## MgCu2Zn2 (R-3m)
r2SCAN meta-GGA results
states at the Fermi level per eV per atom of its element (Cu 3d): 0.051
states at the Fermi level per eV per atom of its element (Zn 3d): 0.004

## SnNiAgS<sub>4</sub> (Imma)
r2SCAN meta-GGA results
states at the Fermi level per eV per atom of its element (Ag 4d): 0.11
states at the Fermi level per eV per atom of its element (Ni 3d): 0.40
states at the Fermi level per eV per atom of its element (Sn 5s): 0.008
states at the Fermi level per eV per atom of its element (Sn 5p): 0.022
states at the Fermi level per eV per atom of its element (S 3p): 0.30

## AgCo<sub>2</sub>Sc<sub>6</sub> (Immm)
r2SCAN meta-GGA results
states at the Fermi level per eV per atom of its element (Sc 3d): 1.06
states at the Fermi level per eV per atom of its element (Co 3d): 0.59
states at the Fermi level per eV per atom of its element (Ag 4d): 0.067

## HfPt9Al2 (P4/mmm)
r2SCAN meta-GGA results
states at the Fermi level per eV per atom of its element (Hf 5d): 0.11
states at the Fermi level per eV per atom of its element (Pt 5d): 0.64
states at the Fermi level per eV per atom of its element (Al 3p): 0.059

## WHfB<sub>2</sub> (Amm2)
r2SCAN meta-GGA results
states at the Fermi level per eV per atom of its element (Hf 5d): 0.18
states at the Fermi level per eV per atom of its element (W 5d): 0.31
states at the Fermi level per eV per atom of its element (B 2p): 0.038

## ScFeRh2 (Fm-3m)
r2SCAN meta-GGA results
states at the Fermi level per eV per atom of its element (Sc 3d): 0.25
states at the Fermi level per eV per atom of its element (Fe 3d): 0.72
states at the Fermi level per eV per atom of its element (Rh 4d): 0.29

## Nb<sub>3</sub>Ti<sub>2</sub>Hf<sub>2</sub> (R-3m)
r2SCAN meta-GGA results
states at the Fermi level per eV per atom of its element (Hf 5d): 0.93
states at the Fermi level per eV per atom of its element (Ti 3d): 1.02
states at the Fermi level per eV per atom of its element (Nb 4d): 1.18

## ordered Sr<sub>0.5</sub>Ca<sub>0.5</sub>Mg<sub>2</sub> (F-43m)
r2SCAN meta-GGA results
states at the Fermi level per eV per atom of its element (Sr 4d): 1.18
states at the Fermi level per eV per atom of its element (Ca 3d): 0.90